First-principles data

With DFT-r2SCAN, we obtain for RhF3 (space group R-3c) an averaged Rh self-IFC of 551 N/m and an averaged F self-IFC of 176 N/m.